Within DFT (PBE), simple cubic Bi is found to have a density of electronic states g(E) within roughly 0.2 eV on either side of the Fermi level of 0.572 states/eV per atom and a mean carrier speed at the Fermi energy of 16.64 10⁵ m/s.
orthorhombic PtSi (+1% biaxial strain in the (001) plane) was studied in DFT (PBEsol), where its density of electronic states g(E) within roughly 0.2 eV on either side of the Fermi level equals 0.229 states/eV per atom, its energy relative to the unstrained structure equals 2.595 meV atom⁻¹ and its average in-plane stress (σ$_{xx}$ + σ$_{yy}$)/2 (tensile > 0) equals 2.792 GPa.